Calculated properties

Compound; System; Method; Remark; Wall energy [mJ/m²]; Barrier for the whole wall to move one step (with oxygen staying in its cation tetrahedron) [mJ/m²]
(010)-oriented 180° domain boundary in polar orthorhombic ZrO2, space group Pca2_1; with the tetragonal pattern reversed and the polar layers in register, which is locally Pbca; HSE06 on r2SCAN+rVV10 geometries; not checked against measurements; -3.9; 447.6